Calculated properties

crystal  space group  functional  isotropic Poisson's ratio
hexagonal chromium(I) hydride  P6_3/mmc  r²SCAN  0.0930